Simulation summary

Ni6Co3Cu5 in Cm by r2SCAN => density of states within about 0.4 eV of the Fermi level 0.896 states/eV per atom, spin polarisation near the Fermi level -64.38 %, largest spin moment on one atom 1.980 μB
Al3Cu2Rh (101) surface in P4/mmm, 11.4 Å thick film by r²SCAN+SOC => work function 4.38 eV
Ge3Sb2SeTe5 in Cm, neutral Te vacancy defect (site 5 of 5), 33-atom supercell, elemental reference states by HSE06 (remark: doubtful: it includes the strain energy of another functional's geometry) => defect formation energy 2.03 eV
Ca2Sr3Ba4 in C2/m by PET-MAD-S 1.6 (machine-learned potential) => lowest optical phonon at the zone centre (negative if imaginary) 36.86 cm⁻¹
ordered CsMg0.5Cd0.5P in P-4m2, neutral Cs self-interstitial, 24-atom supercell, elemental reference states by SCAN+rVV10 (remark: doubtful: it includes the strain energy of another functional's geometry) => defect formation energy 3.64 eV
coesite (SiO2) in C2/c, Bi dopant on a Si site (site 2 of 2), 1 of 8 replaced by PBEsol => substitution energy 7.26 eV
SnIn2Au4Sb (100) surface in I4/mmm, 14.0 Å thick film by HSE06 => work function 4.27 eV
Zr3O in P6_322, Cl dopant on an O site, 1 of 6 replaced by r2SCAN => density of states within about 0.4 eV of the Fermi level 0.642 states/eV per atom
Pb3ZnS3Se in Amm2 by HSE06 => lattice constant a 4.203 Å, lattice constant b 8.334 Å, lattice constant c 11.46 Å, density 7.135 g/cm³, mean distance to the nearest neighbour 2.696 Å, mean distance from Zn to its 6 nearest neighbours 2.779 Å
Pb5Sn3S4Se4 in Pmm2, Al substituting for Sn (site 3 of 3), 1 in 6 by PBEsol => substitution energy 0.15 eV
ordered Sn0.25Si0.25Ge0.5 in C222, Pb dopant on a Si site (site 2 of 2), dopant: Pb, 16.7% by HSE06 => lattice constant a 5.900 Å, lattice constant b 17.58 Å, lattice constant c 5.906 Å, mean distance from the doped site to its 4 nearest neighbours 2.646 Å, change in volume per atom 3.413 %
Cu3P2O8 in R3, Sn dopant on a P site (site 1 of 2), 1 of 4 replaced by PBEsol+DMFT (remark: not the ground state) => largest lasting moment of a d shell in the paramagnet 0.879 μB, largest instantaneous moment of a d shell 0.954 μB